At the HSE06 on r²SCAN geometries level, a Ga atom (bonded to 5 O; 3.63 Å from the defect) at interstitial H (charge -1; as a hydroxyl; nearest metals Zn at 2.5 Å, In at 2.6 Å, Zn at 2.6 Å, Zn at 2.9 Å and Zn at 3.0 Å) in a-In–Ga–Zn–O with cation ratio In:Ga:Zn = 1:1:2 (remark: such values missed their lab check; a learned potential made the glass; it may ionize in a larger cell; metals trap two of the electrons, and in HSE06 such forms are almost never as stable as charge +1; includes a lasting rearrangement of the glass) shows a ⁷¹Ga quadrupolar coupling constant C_Q of 17.7 MHz.
At the HSE06 + Boltzmann transport with a constant mean free path level, yttrium dodecaboride (Fm-3m, no. 225) (structure optimized with r2SCAN) (remark: the same calculation in r2SCAN missed its lab check) shows a 1/(e·abs(mean R_H)) at 295 K of 1.32 ×10²² cm⁻³ and a Hall mobility at 295 K normalized to a 1 nm mean free path of 2.54 cm² V⁻¹ s⁻¹.
According to HSE06+rVV10 on r²SCAN+rVV10 geometries, one Sb atom on free-standing graphene with a Stone-Wales defect (remark: the same calculation in r2SCAN+rVV10 missed its lab check) has a binding energy at the global-minimum site with respect to the free atom, positive if bound of 0.46 eV, an energy of the transition state for crossing the sheet, with the free atom as zero of 6.27 eV, an energy at the most stable site relative to an adatom on the pristine sheet of -0.27 eV and an energy at the through-sheet saddle point with respect to an adatom on the defect-free sheet of 6.46 eV.
According to PBEsol on r²SCAN+rVV10 geometries, a free-standing Hf0.5Zr0.5O2 slab (parent phase: polar orthorhombic Pca21, orientation: (001), cation layers: 6) (polar axis c, Hf and Zr in alternate planes, with 1 × (O added as a peroxide) on each face per 26 Å² cell, faces named by its polarization as cut) (remark: not checked against measurements; the film left that phase as it relaxed, and what it became depends on the search) has a slab energy in excess of the bulk crystal and free O2 at 0 K, divided by the total area of both surfaces of 1.411 J m-2, an energy with respect to the bulk monoclinic (P21/c) phase and isolated O2 at 0 K of 443.9 meV per cation and a difference in vacuum energy level, positively poled face minus negatively poled face of 0.00 eV.
According to DFT (PBEsol), calcium fluoride (Fm-3m, no. 225) (CaF2-type, under pure shear stress on (001) along [100]) (remark: the same calculation in r2SCAN missed its lab check; in r2SCAN an instability sets in before the peak) has an ideal shear strength (ISS) taken as the first peak in true stress of 10.0 GPa.
According to ωB97X-D3(BJ), gaseous Rh(N2)⁻ (singlet, anion of: (dinitrogen)rhodium) has a distance from central Rh to ligand N of 1.803 Å.
At the rev-vdW-DF2//r²SCAN+rVV10 level, (tert-butyl)(dimethylamino)dimethylsilane adsorbed on amorphous SiO2 film surface with an areal OH density of 4.1/nm² (1.45 nm² supercell) (remark: not checked against measurements; one patch of a glass that a learned potential made; the slab has a lower form) shows an adsorption energy of the intact molecule, negative when bound of -1.01 eV.
At the rev-vdW-DF2 level, the reaction 1/2 [RhCl(PF3)2]2(g) + 2 AlI3(g) → RhAl(s) + AlClI2(g) + 2 PF3(g) + 2 I2(g) (remark: this method missed its lab check, putting depositions too far uphill) shows a ΔE_elec of reaction of 1.58 eV, a thermodynamic driving force as ΔG of reaction at 200 °C, each gas at 1 bar of -0.30 eV, a thermodynamic driving force as ΔG of reaction at 300 °C, each gas at 1 bar of -0.65 eV and a thermodynamic driving force as ΔG of reaction at 400 °C, each gas at 1 bar of -1.00 eV.